Rh2Sn4Zn (10-11) surface [R-3m], d_slab = 3.7 Å by HSE12s (remark: doubtful: it includes the strain energy of another functional's geometry) -> surface energy 0.89 J/m2
Mn4TiV5 (110) surface [P4/mmm], d_slab = 8.1 Å by PBEsol -> surface energy 3.07 J/m2
AlB2Cr2 MAB phase (100) surface, d_slab = 4.4 Å by r²SCAN+rVV10 (remark: doubtful: it includes the strain energy of another functional's geometry) -> surface energy 3.45 J/m2
B2Ir3 (010) surface [Fdd2], d_slab = 6.0 Å by BEEF-vdW (remark: doubtful: it includes the strain energy of another functional's geometry) -> surface energy 2.64 J/m2
InAu5Sb2 [P21/m], (100) surface, 9.7 Å film by r2SCAN -> surface energy 0.33 J/m2
BaMnO6Pt (11-20) surface [P312], d_slab = 7.7 Å by r²SCAN+rVV10 -> surface energy 1.15 J/m2
Co3MoNi4 (100) surface [I4/mmm], d_slab = 6.9 Å by EAM (force field) -> surface energy 1.94 J/m2
AlCCrZr (11-20) surface [P-6m2], d_slab = 7.7 Å by PBEsol -> surface energy 1.97 J/m2
ordered Hf0.4Zr0.6C (100) surface [C2/m], d_slab = 4.7 Å by HSE06 (remark: doubtful: it includes the strain energy of another functional's geometry) -> surface energy 4.27 J/m2
Au5Zn2Al2 [C2/m], (010) surface, 4.4 Å film by GAM (remark: doubtful: it includes the strain energy of another functional's geometry) -> surface energy 0.67 J/m2
C3NbTa2 (10-10) surface [P-3m1], d_slab = 5.4 Å by PBEsol -> surface energy 3.67 J/m2
As2In6N3P (10-10) surface [P31m], d_slab = 5.8 Å by N12 (remark: doubtful: it includes the strain energy of another functional's geometry) -> surface energy 0.38 J/m2
Bi2PdY6 (10-10) surface [P-62m], d_slab = 21.7 Å by SOGGA (remark: doubtful: it includes the strain energy of another functional's geometry) -> surface energy 0.99 J/m2
Pd2SnTi2 (10-11) surface [R-3m], d_slab = 11.1 Å by HSE06 (remark: doubtful: it includes the strain energy of another functional's geometry) -> surface energy 1.64 J/m2
Li4O5Se (001) surface [C2/c], d_slab = 3.9 Å by r2SCAN -> surface energy 0.77 J/m2
CaGe2PtSi (100) surface [I4mm], d_slab = 4.4 Å by HSE06 (remark: doubtful: it includes the strain energy of another functional's geometry) -> surface energy 0.89 J/m2